Compound & Symmetry & Theory & Bulk modulus [GPa] \\
\hline
SnC$_7$ & P$\bar{4}$3m & GFN1-xTB (tight binding) & 357 \\